## gas-phase reaction SiPh(OMe)3 → Si(OMe)3 + Ph
a collision-limit estimate on CCSD(T)//PBE0-D3(BJ) results
remark: not checked against measurements
log10 of an upper bound on the high-pressure rate constant in s⁻¹ (200 °C): -29.8
log10 of an upper bound on the high-pressure rate constant in s⁻¹ (300 °C): -21.2
log10 of an upper bound on the high-pressure rate constant in s⁻¹ (400 °C): -15.1